DFT results

DFT (PBEsol) run on tetragonal barium gallium bismuth oxide Ba7GaBi2O2 (001) surface (I4/mmm), slab thickness = 14.4 Å finished: work function = 2.56 eV